RPBE on r²SCAN geometries gives tungsten-site cobalt in C1 W2 [P-31m] (remark: not checked against measurements) a dissolution energy of Co with elemental bulk Co and W as reference states of 0.67 eV.
PBEsol on r²SCAN geometries gives an aluminum interstitial in C1 Nb1 [Fm-3m] (remark: not checked against measurements; the ideal crystal is unstable in this method) an E_sol(Al) vs. bulk Al of 7.04 eV.
PBEsol on r²SCAN geometries predicts that an extra Al atom in amorphous Ta3N5 (charge +3, Fermi level at mid-gap, mean over cells' lowest sites) (remark: not checked against measurements; a learned potential made the glass) has an incorporation energy with respect to bulk Al of -3.71 eV and a dissolution energy with respect to a free Al atom of -7.52 eV.
PBEsol on r²SCAN geometries gives silicon-site tantalum in Si3 Ti5 [P6_3/mcm] (remark: not checked against measurements) a dissolution energy of Ta with elemental bulk Ta and Si as reference states of 3.69 eV.
PBE0-D3(BJ) on r²SCAN+rVV10 geometries gives one N2 molecule in phosphosilicate glass with one P to eight Si (modelled as Si32P4O74) (at one cell's lowest site, centred 3.13 Å from the nearest atom of the undisturbed glass, closest contact N to O 3.08 Å) (remark: not checked against measurements; the glass is a bond-switching model) a dissolution energy (referenced to the free gas, negative if favorable) of -0.26 eV.
DFT (r2SCAN) predicts that interstitial Y in amorphous W2N (largest-void insertion with ionic relaxation, mean of the per-site values) (remark: not checked against measurements; a learned potential made the glass; the glass settled further at some sites) has an incorporation energy with respect to bulk Y of -1.67 eV.
r²SCAN on r²SCAN+rVV10 geometries gives one CO molecule in Si44N62H26 supercell representing amorphous SiN:H with 20 at% H (energetically preferred site in one glass model, centered 2.26 Å from the nearest atom of the unperturbed network, closest approach C–H at 2.28 Å) (remark: not checked against measurements; the glass is a bond-switching model; for the intact gas, which may also react with the glass) a dissolution energy (referenced to the free gas, negative if favorable) of 0.26 eV.
PBE0-D3(BJ) on r²SCAN+rVV10 geometries gives one N2 molecule in organosilicate glass (SiCOH) with CH2 as a quarter of its bridges (modelled as Si32C16O48H32) (at one cell's lowest site, centred 3.25 Å from the nearest atom of the undisturbed glass, closest contact N to H 2.98 Å) (remark: not checked against measurements; the glass is a bond-switching model) a dissolution energy (referenced to the free gas, negative if favorable) of -0.27 eV.
r²SCAN+rVV10 on r²SCAN geometries predicts that interstitial Cu in amorphous GeO2 (in the 0 charge state, mean over the most stable site of each cell) (remark: not checked against measurements; a learned potential made the glass) has an incorporation energy with respect to bulk Cu of 1.44 eV and a dissolution energy with respect to a free Cu atom of -2.70 eV.
RPBE on rescaled r²SCAN geometries gives the V_Al–H complex in Al1 N2 Ti1 [I4_1/amd] (1 N adjacent to H, one Ti relocated from its regular position to one of the Al sites, including the cost of creating the vacancy, reference states: gaseous H2 for H, pure Al for the removed atom) (remark: not checked against measurements) a heat of solution without zero-point correction of 1.22 eV and a solution energy including r2SCAN zero-point energy of 1.39 eV.
r²SCAN on r²SCAN+rVV10 geometries gives one CO molecule in organosilicate glass (SiCOH) with one methyl group to each Si (modelled as Si22C22O33H66) (at one cell's lowest site, centred 2.7 Å from the nearest atom of the undisturbed glass, closest contact O to H 2.52 Å) (remark: not checked against measurements; the glass is a bond-switching model) a dissolution energy (referenced to the free gas, negative if favorable) of -0.05 eV.
HSE06 on r²SCAN geometries predicts that ordinary-density a-SiO2 from a bond-switching model, with one extra Zn atom (q = +2 e, Fermi level in mid-gap, arithmetic mean over the global-minimum sites of the cells) (remark: not checked against measurements; the glass is a bond-switching model) has a dissolution energy with respect to a free Zn atom of 1.17 eV.
optB86b-vdW on r²SCAN geometries gives Rh on Al's site in CuAl2 [I4/mcm] (remark: not checked against measurements) a dissolution energy of Rh with elemental bulk Rh and Al as reference states of -0.47 eV.
PBE0-D3(BJ) on r²SCAN+rVV10 geometries gives one triplet O2 molecule in hydrogenated a-SiC containing 42 atom % H (Si40C44H60 supercell) (energetically preferred site in one glass model, centered 2.24 Å from the nearest atom of the unperturbed network, closest approach O–H at 2.32 Å) (remark: not checked against measurements; the glass is a bond-switching model; the search can miss sites where the gas takes an electron or reacts) a dissolution energy (referenced to the free gas, negative if favorable) of 0.02 eV.
r²SCAN+rVV10 gives one HF molecule in a-SiCN:H with 21 at.% H (modeled as Si46N32C26H28) (energetically preferred site in one glass model, centered 2.01 Å from the nearest atom of the unperturbed network, closest approach H–N at 1.62 Å) (remark: not checked against measurements; the glass is a bond-switching model; for the intact gas, which may also react with the glass) a dissolution energy (referenced to the free gas, negative if favorable) of -0.79 eV and a ZPE correction to E_sol of 0.06 eV.
PBEsol on rescaled r²SCAN geometries predicts that a sulfur interstitial in Al1 Co1 [Pm-3m] (S incorporated from H2S with loss of H2, at its preferred site coordinated to 4 Co and 2 Al) (remark: not checked against measurements; run without spin, though r2SCAN would give the crystal moments; the small cell strains the interstitial, raising its energy) has a heat of solution without zero-point correction of 5.29 eV and a solution energy including r2SCAN zero-point energy of 5.23 eV.